With PBE+U, we obtain for TaSbO5 in Pm, #6 a me* of 0.47 m0.

Calculations on MgZn3O4 in P3m1, #156 with LDA yield a me* of 0.21 m0.

With r²SCAN, we obtain for α-AlAsO4 (using the AlPO4 cell parameters) a me* of 0.49 m0.

With r²SCAN, we obtain for Hf3Ti3N4O6 in Cm, #8 (+2.4% isotropic strain within the (001) plane) a me* of 1.38 m0.

With r²SCAN, we obtain for MgZn4O5 in I-4m2, #119 a me* of 0.23 m0.

With optB88-vdW, we obtain for Sc2AlGaO6 in Cm, #8 (+2.4% isotropic strain within the (010) plane) a me* of 0.55 m0.

With GGA-PBE, we obtain for ZnCd3S4 in P-43m, #215 a me* of 0.13 m0.

Calculations on HgZn5Se6 in Pm (+2% biaxial strain in the (001) plane) with GGA-PBEsol yield a me* of 0.06 m0.

Calculations on cubic Sc2O3 (+3.38% [001]/[110] shear strain) with GGA-PBE yield a me* of 1.15 m0.

With GGA-PBE, we obtain for LaLuSe3 in P21/m, #11 a me* of 0.58 m0.

Calculations on In2Ga3P5 in R3m with GGA-PBEsol yield a me* of 0.11 m0.

Calculations on t-Se (+2.4% isotropic strain within the (0001) plane) with PBEsol+D3(BJ) yield a me* of 0.12 m0.

Calculations on SnGe3O8 in P2, #3 (uniaxial ε_[001] = +2%, ε⊥ = 0) with GGA-PBEsol yield a me* of 0.18 m0.

In the lab, Si3N4 (amorphous) shows an electron mass of 0.5 m_e (film, approximate value). With GGA-PBE, we obtain for spinel Si3N4 a me* of 0.39 m0.

Experiment gives unstrained CdS (P63mc) an electron mass of 0.21 m_e (average weighted mass). With r²SCAN, we obtain for wurtzite CdS in P63mc, #186 (+4.5% [11-20]/[0001] shear strain) a me* of 0.16 m0.

Experiment gives TiO2 (anatase, I41/amd) at ambient pressure an electron mass of 1 m_e (single crystal). Calculations on rutile TiO2 in P42/mnm (at 3 GPa) with TASK (remark: doubtful) yield a me* of 0.90 m0.